Simulation summary

Formula & Symmetry & System & Functional & Remark & Result \\
\hline
rhombohedral Sb2Te3 & R-3m & cobalt interstitial defect & r2SCAN+rVV10 & a lower state may be missing; this charge state isn't settled & local moment on the Co atom (charge +1, in its PAW sphere) 1.77 μB \\
baddeleyite-type HfO2 & - & niobium–magnesium complex (Nb_{Hf}–Mg_{Hf}), charge 0, spin 1/2, about C1 symmetry, nucleus: O with 3 Hf at 2.05 to 2.19 Å, 2.63 Å from the atom with the most spin & hybrid DFT (HSE06) & this charge is never the stable one; the sign means little, as η is near 1 & quadrupole coupling eQVzz/h of ¹⁷O -1.49 MHz; field-gradient asymmetry η 0.98 \\
thermal ALD of PtSi on Si-terminated PtSi(011) (axes b < a < c) from Pt(CH3)2(cod), then SiH4 & - & doses: 10 Pa for 2 s then 100 Pa for 10 s, with 5 s purges, cod: 1,5-cyclooctadiene & a mean-field microkinetic model on optB88-vdW//rev-vdW-DF2 (worse than guessing on published processes) & this model missed its lab check; growth from the precursor alone may be false; the model has no sink for the precursor's carbon, so any that stays limits growth; saturation is unsure, as dense layers rebuild the surface; no growth of PtSi; that may be false, as this functional puts deposition too far uphill & net Pt growth per cycle (200 °C) 0.00 atoms/nm²; net Si growth per cycle (200 °C) 0.00 atoms/nm² \\
regular Si atom (as a self-trapping site) near the interface of HfO2/SiO2 on Si(001) (model 2) & - & in a-SiO2 at a distance of 1.9 Å from interface 1, where the upper Si(001) surface meets SiO2, at a position bonded to 4 O & TASK & one site in one model; shallow levels aren't counted & stable charge across the gap of Si 0.00 e \\
combined attack of HF and H3O⁺ in water that cleaves the Mo–N bond of the oxidized molybdenum nitride surface model MoO2(OH)-NHMoO2OH & - & route starting with metal binding of the new group, in 1 M pre-associated etchant with 3 extra explicit solvent waters & ωB97M-V/SMD//B3LYP-D4 & this method missed its lab check; the metal has fewer neighbors than in many solids, so may react far more easily than its film; the metal may hold too few waters; ωB97M-V's barriers on metals are below measured ones; forms with a further bridge, which can be much lower, were left out & gas-phase electronic part of the Gibbs energy barrier at 25 °C 1.5 kJ/mol; continuum solvation part of the Gibbs energy barrier at 25 °C 38.1 kJ/mol; zero-point part of the Gibbs energy barrier at 25 °C -5.1 kJ/mol; thermal enthalpy part of the Gibbs energy barrier at 25 °C -1.8 kJ/mol; entropic (-TΔS) part of the Gibbs energy barrier at 25 °C 2.8 kJ/mol \\
α-cristobalite SiO2(101) with 4.9 single silanols per nm² & - & band of the Hf-S stretch of SH bonded to Hf (mixed with the torsion of SH bonded to Hf; one mode per cell) at the reacting site after the step O-HfI3* + H2S → O-HfI2(SH)* + HI (earlier: HfI4 binds at O-H and loses I as HI), 1.6 nm² cell & DFT (PBEsol) & such values missed their lab check in r2SCAN+rVV10; the product may have lower forms; less sure, as it couples to atoms that were held & harmonic wavenumber 331 cm-1 \\
NH3 on CH2CHCH2-precovered Mo(321) (2.7 CH2CHCH2/nm²) & - & in-plane cell area 1.11 nm² & r2SCAN+rVV10//rev-vdW-DF2 & the same calculation in rev-vdW-DF2 missed its lab check on clean surfaces & adsorption energy (negative if bound) -0.88 eV; change in adsorption energy from the clean surface (positive if weaker) 0.41 eV \\
4H-SiC & P6_3mc & magnesium–boron complex (Mg_{Si}–B_{Si}), both on k sites of Si, spin moment 2 μB in charge state +1 and 3 μB in charge state 0 & DD-r2SCAN & the spin is unsure; a lower electronic state was found; such values missed their lab check & emission width at 0 K (electron capture at charge +1) 0.51 eV \\
the reaction CH3CH2OH* → CH3CHOH* + H* on Ru(0001) precovered with 1.3 hfac per nm² & - & 1.59 nm² cell, hfac: hexafluoroacetylacetonate & harmonic transition-state theory on rev-vdW-DF2 & this method missed its lab check on clean surfaces' barriers & log10 of the forward rate constant in s⁻¹ (200 °C) 5.0; log10 of the forward rate constant in s⁻¹ (300 °C) 6.3; log10 of the forward rate constant in s⁻¹ (400 °C) 7.3; log10 of the backward rate constant in s⁻¹ (300 °C, per site at unit coverages) 6.4 \\
cubic Ir & Fm-3m & tin as a solute on the (111) face, (332) vicinal, no reconstruction, step B (close-packed, triangular microfacet), 12.5 Å terraces, 1 Sn/8.1 Å of step, vs. first-layer Sn_Ir at mid-terrace & DFT (PBEsol) & not checked against measurements & site energy (in place of a step-edge Ir atom) -0.87 eV; site energy (in place of a top-layer Ir atom at the step's foot) 1.34 eV; site energy (attached to the step as an adatom, with the extra Ir atom at the bulk's energy) -0.79 eV; site energy (as an adatom on the terrace, with the extra Ir atom at the bulk's energy) -0.05 eV \\
bare (0001) β-Si3N4 & - & C atom (bonded to 2 H and C, and to Si of the surface) of intact adsorbed GaEt3, coverage 0.67 × 10¹⁴ cm⁻² & r2SCAN ΔSCF on r2SCAN+rVV10 geometries & not checked against measurements; the surface is metastable, as it has a lower form; partly dissociated, with a bond stretched by over 18%; at best metastable, as a reacted form is lower & core-level C 1s binding-energy shift (relative to C bonded to 2 H, C and Ga in gaseous GaEt3) 0.60 eV; initial-state part of the C 1s shift (relative to C bonded to 2 H, C and Ga in gaseous GaEt3) 1.80 eV; final-state (screening) part of the C 1s shift (relative to C bonded to 2 H, C and Ga in gaseous GaEt3) -1.20 eV \\
zincite (ZnO) & - & phosphorus on the oxygen site, net spin moment: 1 μB for charge +6, 0 μB for charge +5 & HISS + one-dimensional multiphonon theory with HSE06 coupling & it has rearranged away from the named sites; the same atoms are lower as another defect; an unsure charge correction; from an extrapolated curve; other routes probably dominate; such values missed their lab check badly, and real capture can be far faster & direct multiphonon capture cross-section at 300 K (electron capture at charge +6) 7.9e-24 cm² \\
clean Rh(111) & - & surface Rh atom (bonded to 9 Rh, and to Br of the adsorbate; level with the adsorbate-free surface's top heavy atom; one of 4 alike) beside intact adsorbed TiBr4, coverage 1.01 × 10¹⁴ cm⁻² & RPBE ΔSCF on r2SCAN+rVV10 geometries & its lab check passed, but had no case like this; partly dissociated, with a bond stretched by over 18% & core-level Rh 3d5/2 binding energy (from the Fermi level, calibrated to one measured line) 306.84 eV; core-level Rh 3d5/2 binding-energy shift (relative to the substrate's own line) -0.38 eV \\
gaseous B(SiCl3)Cl2 & - & name: dichloro(trichlorosilyl)borane & binary-encounter-Bethe (BEB) theory on G0W0 levels//ωB97X-D3(BJ) & not checked against measurements & electron energy at the peak of the ionization cross section 68 eV \\
amorphous Al2O3 bearing OH, reconstructed and then loaded with 1.8 HF per square nanometre & - & recoil ejection of AlF2 from the surface, 18.77 eV recoil of AlF2 as a whole along the outward surface normal, 2 Al-O bonds to the surface, Al 1.68 Å below the highest atom, 1.11 nm² cell, 0 K, single trajectory, departing fragment = kicked atoms plus any ligands still attached, minus any atoms that broke away & r2SCAN molecular dynamics & may be off, as the trajectory didn't conserve energy well; a learned potential made the glass & rise of the departing fragment (at 62.96 fs) 3.55 Å; rise of the departing fragment (at 76.46 fs) 4.03 Å; rise of the departing fragment (at 94.43 fs) 4.52 Å; rise of the departing fragment (at 141.91 fs) 5.00 Å; rise of the departing fragment (at 256.81 fs) 5.51 Å \\
amorphous In-Ga-O with In:Ga = 1:2 & - & In atom (bonded to 6 O at 2.03 to 2.30 Å), defect-free, melt-quenched sample 4 & HSE06 on r2SCAN geometries & such values missed their lab check, which had only other elements; a learned potential made the glass & quadrupole coupling C_Q of ¹¹⁵In 226 MHz \\
orthorhombic Si2CN4 & Aea2 & palladium interstitial defect, Δμi = 0 for all elements, relative to the elemental phases & rev-vdW-DF2 with HSE06 band edges & a lower state may be missing; not checked against measurements & formation energy with Fermi level in mid gap 2.39 eV; most stable charge with Fermi level in mid gap 0.00 e \\
amorphous In-Ga-O with In:Ga = 1:1 & - & In atom (with a share of the trapped electrons; neighbours O at 2.11, 2.20, 2.24 and 2.33 Å; nearest metal In at 2.66 Å; 3.5 Å from the defect) at interstitial H (charge -1; as a hydroxyl; nearest metals Ga at 2.3 Å, Ga at 2.6 Å, In at 2.6 Å, Ga at 2.6 Å and In at 2.7 Å) & HSE06 on r2SCAN geometries & such values missed their lab check, which had only other elements; a learned potential made the glass; metals trap two of the electrons, and in HSE06 such forms are almost never as stable as charge +1; includes a lasting rearrangement of the glass & quadrupole coupling C_Q of ¹¹⁵In -292 MHz; field-gradient asymmetry η 0.63 \\
tetragonal P4mm PbZr0.5Ti0.5O3(001) slab between two Ir-terminated IrAl(001) contacts held at the same potential & - & 16 cation planes thick, ending in (Zr,Ti)O2 below and PbO above, ordered alloy, CsCl-type IrAl strained to fit the film, abrupt single-domain model, polarized away from the top interface & TASK on r2SCAN+rVV10 geometries & the same calculation in HSE06 missed its lab check; the electrode is strained by up to 5.7%; carriers spilled into the film in r2SCAN+rVV10, so barriers and fields reflect a pinned band edge, not the interface & electron barrier (interface that the polarization points away from) 1.53 eV; electron barrier (interface that the polarization points toward) -0.14 eV; hole barrier (interface that the polarization points away from) 1.89 eV; hole barrier (interface that the polarization points toward) 3.56 eV \\
bilayer of GaSe-type GaInS2 (S-In-Ga-S from the bottom) on HfSe2 in AbC CaaC stacking & - & stacking listed bottom to top, anions in uppercase, layers strained to a common in-plane lattice constant & rev-vdW-DF2 & not checked against measurements & electrostatic potential step (vacuum above minus below) 368.3 mV \\
V_O + 2F defect close to the Al2O3/Ge(001) interface & - & 0.4 Å inside the amorphous Al2O3 layer from interface 1, the top (001) Ge face & hybrid DFT (HSE06) & one site in one model; shallow levels aren't counted & stable charge across the gap of Ge 0.00 e \\
fivefold site of GaF3(01-12) & - & reaction Ga(Me2amd)2* + F* + H(Me2amd)(g) → Ga(Me2amd)3* + HF(g) (Me2amd = N,N'-dimethylacetamidinate) at a top Ga atom (originally bonded to 5 F), surface area of 2.01 nm² per cell & ωB97M-V//r2SCAN+rVV10 & not checked against measurements; a state may be metastable & reaction energy of the ligand's uptake 0.94 eV \\
zinc-blende GaAs & F-43m & tellurium–gallium complex (Te_{As}–Ga_{As}), charge 0, spin 1/2, about Cs symmetry, nucleus: As with 4 Ga at 2.43 to 2.49 Å, 3.96 Å from the atom with the most spin, mean of 2 alike & hybrid DFT (HSE06) & the isotropic part lacks core polarization; in a test radical the isotropic part was over 25% off the all-electron value & principal ⁷⁵As hyperfine value (smallest in size) 21.3 MHz; principal ⁷⁵As hyperfine value (middle in size) 21.8 MHz; principal ⁷⁵As hyperfine value (largest in size) 50.7 MHz \\
amorphous In-Zn-O with In:Zn = 1:3 & - & H atom (neighbours Zn at 1.62 Å (which has 3 O), Zn at 1.66 Å (3 O), Zn at 2.02 Å (4 O); nearest O at 2.37 and 2.42 Å) at interstitial H (charge -1; as H on metal; nearest metals Zn at 1.6 Å, Zn at 1.7 Å, Zn at 2.0 Å, Zn at 2.6 Å and Zn at 3.4 Å) & DFT (r2SCAN) & such values missed their lab check, which had only other elements; a learned potential made the glass; usually not the lowest form at this charge; the sign means little, as η is near 1 & quadrupole coupling C_Q of ²H 0.058 MHz; field-gradient asymmetry η 0.94 \\